Calculated properties

Within HSE06-D3(BJ)//r2SCAN+rVV10, the reaction GeH3C4H9(g) → GeH2C4H9* + H* (dissociative adsorption; GeH2C4H9 goes to the Ge adatom and H to the Ge rest atom) at an adatom and the nearest rest atom (bare Ge and bare Ge) on clean Ge(111)-2×2 adatom surface (1.66 nm² cell) (remark: not checked against measurements) is found to have an adsorption energy before reaction (negative if bound) of -0.66 eV and a reaction energy (from the separated reactants to the product) of -1.49 eV.

The etch step I2(g) → I (held as an anion, near the surface but with no covalent bond to it) + I (on a further Si), with the surface's Si-Si parted, and Si-H formed (the first reaction of I2 near the Si-Si back bond of (*Si)SiI3; once the site has reacted with 2 HI) on (2×1) Si(100) with one hydrogen atom chemisorbed on each atom of the surface dimers (1.18 nm² cell) was studied in RPBE//r2SCAN+rVV10 (remark: not checked against measurements), where its adsorption energy before reaction (negative if bound) equals 0.06 eV and its reaction energy (from the separated reactants to the product) equals 1.29 eV.

Within rev-vdW-DF2//r2SCAN+rVV10, the reaction Hf-N-H* + TiCl4 → Hf-N-TiCl3* + HCl (next cycle's ligand exchange; following N-H* + HfCl4 → N-HfCl3* + HCl and then N-HfCl3* + NH3 → N-HfCl2(NH2)* + HCl and then N-HfCl2(NH2)* + NH3 → N-HfCl(NH2)2* + HCl and then N-HfCl(NH2)2* + NH3 → N-Hf(NH2)3* + HCl; the grafted Hf is bonded to one N and two NH2 of the surface) on β-Si3N4 (0001) surface with NH2 and NH densities of 6.0 and 6.0 nm⁻², respectively (1.50 nm² cell) (remark: not checked against measurements) is found to have an adsorption energy before reaction (negative if bound) of -1.84 eV, a reaction energy (from the separated reactants to the separated products) of -0.71 eV, a reaction energy (from the separated reactants to the separated products, at the best site found) of -0.78 eV, a reaction energy (from the separated reactants to the adsorbed products, before desorption) of -1.83 eV and a desorption energy of the gaseous product of 1.12 eV.

Within HSE06-D3(BJ)//r2SCAN+rVV10, the reaction (O)2GaMe* + H2O → (O)2Ga(OH)* + CH4 (co-reactant's ligand exchange; following O-H* + GaMe3 → O-GaMe2* + CH4 and then O-H* + O-GaMe2* → (O)2GaMe* + CH4; the grafted Ga is bonded to two O of the surface) on amorphous SiO2 with 4.1 OH per nm² (1.45 nm² cell) (remark: not checked against measurements; one patch of a glass that a learned potential made) is found to have an adsorption energy before reaction (negative if bound) of -1.00 eV, a reaction energy (from the separated reactants to the separated products) of -0.47 eV, a reaction energy (from the separated reactants to the adsorbed products, before desorption) of -0.63 eV and a desorption energy of the gaseous product of 0.16 eV.

The reaction O-Zr(NMe2)3* + H2O → O-Zr(NMe2)2(OH)* + HNMe2 (co-reactant's ligand exchange; following O-H* + Zr(NMe2)4 → O-Zr(NMe2)3* + HNMe2; the grafted Zr is bonded to two O of the surface) on hydroxylated monoclinic HfO2(-111), with 2.3 terminal OH and 2.3 bridging OH per nm² (1.31 nm² cell) was studied in ωB97M-V//r2SCAN+rVV10 (remark: not checked against measurements), where its adsorption energy before reaction (negative if bound) equals -1.34 eV, its reaction energy (from the separated reactants to the separated products) equals -0.71 eV, its reaction energy (from the separated reactants to the adsorbed products, before desorption) equals -1.24 eV and its desorption energy of the gaseous product equals 0.53 eV.

Within HSE06-D3(BJ)//r2SCAN+rVV10, the reaction MeOH → OMe* + H* (dissociative adsorption) on adsorbate-free InAs(110) (1.57 nm² cell) (remark: not checked against measurements) is found to have an adsorption energy before reaction (negative if bound) of -0.88 eV, a reaction energy (from the separated reactants to the product) of 0.28 eV and a reaction energy (from the separated reactants to the product, at the best site found) of -0.08 eV.